Simulation summary

orthorhombic Sn<sub>2</sub>RhIr<sub>3</sub> (Pmn2<sub>1</sub>); HSEsol+SOC; density of states within about 0.4 eV of the Fermi energy: 0.408 states/eV per atom
monoclinic CoNbHfSi<sub>2</sub> (010) surface (C2/m), t<sub>film</sub> = 3.8 Å; r²SCAN+rVV10 (remark: doubtful: it includes the strain energy of another functional's geometry); surface energy γ: 2.8 J m⁻²
tetragonal MoTi<sub>2</sub>Mg (P4/mmm); r²SCAN; calculated energy band gap: 0.0 eV
monoclinic SnZrS<sub>2</sub>Se<sub>2</sub> (Cc), substitutional Sb impurity at the Sn site (Sb<sub>Sn</sub>), 1/4 substitution; r²SCAN; lattice parameter a: 10.63 Å; b-axis length: 10.90 Å; lattice parameter c: 7.519 Å; ⟨d<sub>NN</sub>⟩ (dopant site, 6-fold coordination): 2.680 Å; change in cell volume per atom: 0.285 %
rhombohedral VTiO<sub>3</sub> (R32), neutral vacant vanadium site (Va<sub>V</sub>), 40 atoms per supercell; TM (remark: doubtful: the moment doesn't fit the electron count, so bands are partly filled on this k-mesh); total spin moment m<sub>s</sub> of the cell: 2.291 Bohr magnetons; largest atomic spin magnetic moment: 1.848 Bohr magnetons
NaBaScSi2O7 (P21/m), neutral O vacancy (site 3 of 5), 24-atom cell; HSE06; calculated largest E<sub>g</sub> near the Fermi energy: 4.028 eV; calculated HOMO-LUMO gap: 4.028 eV
rhombohedral CaB<sub>2</sub>NbO<sub>6</sub> (R-3), neutral interstitial Li atom (Li<sub>i</sub>), 40-atom supercell, referenced to the pure elements; OFR2 (remark: doubtful: it includes the strain energy of another functional's geometry); defect formation energy: 0.7 eV
orthorhombic Al<sub>3</sub>InAs<sub>2</sub>P<sub>2</sub> (Pmm2); r²SCAN; ρ<sub>calc</sub>: 3.703 g/cm3; average nearest-neighbour interatomic distance: 2.421 Å; lattice parameter a: 4.017 Å; b-axis length: 8.019 Å; lattice parameter c: 5.674 Å; mean bond length at the As site for 4-fold coordination: 2.485 Å